With r²SCAN, we obtain for CaPt2Zn4 (space group P42/mnm) a ρλ along the worst axis of 16.4 ×10⁻¹⁶ Ω m². Calculations on CaAg3Ge2 (space group Immm) with r²SCAN yield a ρλ along the worst axis of 24.5 ×10⁻¹⁶ Ω m². With r2SCAN+rVV10, we obtain for Ta4Pd3Te16 (space group C2/m) a ρλ along the worst axis of 142 ×10⁻¹⁶ Ω m². Calculations on W2NiIr (space group Pmmm) with r²SCAN yield a ρλ along the worst axis of 12.0 ×10⁻¹⁶ Ω m². Calculations on V7Ga3 (space group C2/m) with r²SCAN yield a ρλ along the worst axis of 66.4 ×10⁻¹⁶ Ω m². With r²SCAN, we obtain for Ca3PdAu2Sn3 (space group P-62m) a ρλ along the worst axis of 18.0 ×10⁻¹⁶ Ω m². With r²SCAN, we obtain for PtAg2 (space group P-3m1) a ρλ along the worst axis of 15.5 ×10⁻¹⁶ Ω m². With r²SCAN, we obtain for CeAgSn (space group P63mc) a ρλ along the worst axis of 814 ×10⁻¹⁶ Ω m². Calculations on Ce5SmN6 (space group C2/m) with r²SCAN yield a ρλ along the worst axis of 20.7 ×10⁻¹⁶ Ω m² and a charge-current spin polarization P_j of -56 %. Calculations on Ni4CuSb (space group C2/m) with r²SCAN yield a ρλ along the worst axis of 12.4 ×10⁻¹⁶ Ω m². Calculations on Sr8As5P (space group I-4) with r2SCAN+rVV10 yield a ρλ along the worst axis of 35.8 ×10⁻¹⁶ Ω m². With r²SCAN, we obtain for ScCo2P2 (space group P4/nmm) a ρλ along the worst axis of 22.9 ×10⁻¹⁶ Ω m² and a charge-current spin polarization P_j of 11 %. With r²SCAN, we obtain for Zr2RuAl3 (space group P63/mmc) a ρλ along the worst axis of 31.6 ×10⁻¹⁶ Ω m² and a charge-current spin polarization P_j of 13 %. With r²SCAN, we obtain for SrAu6Ge (space group R-3m) a ρλ along the worst axis of 26.5 ×10⁻¹⁶ Ω m². With r²SCAN, we obtain for Mg3Cu4Ga4 (space group Immm) a ρλ along the worst axis of 16.8 ×10⁻¹⁶ Ω m². With r²SCAN, we obtain for Ba5PdAu2O (space group Cmc21) a ρλ along the worst axis of 70.0 ×10⁻¹⁶ Ω m². Calculations on Ba2Ga3Ge (space group Fmmm) with r²SCAN yield a ρλ along the worst axis of 106 ×10⁻¹⁶ Ω m². Calculations on UPuN2 (space group R-3m) with r²SCAN yield a ρλ along the worst axis of 19.2 ×10⁻¹⁶ Ω m² and a charge-current spin polarization P_j of -41 %. With r²SCAN, we obtain for WPt9Zn2 (space group P4/mmm) a ρλ along the worst axis of 27.8 ×10⁻¹⁶ Ω m². Calculations on Ba2Ga3Al5 (space group Ibam) with r²SCAN yield a ρλ along the worst axis of 76.7 ×10⁻¹⁶ Ω m². With r2SCAN+rVV10, we obtain for Rb3U3TiS8 (space group R-3m) a ρλ along the worst axis of 860 ×10⁻¹⁶ Ω m² and a charge-current spin polarization P_j of 100 %. With r²SCAN, we obtain for Pt2HfIn (space group P63/mmc) a ρλ along the worst axis of 20.0 ×10⁻¹⁶ Ω m². Calculations on Ta5Ga (space group Cmmm) with r²SCAN yield a ρλ along the worst axis of 16.3 ×10⁻¹⁶ Ω m². Calculations on Sc5W2C7 (space group Cmmm) with r²SCAN yield a ρλ along the worst axis of 107 ×10⁻¹⁶ Ω m².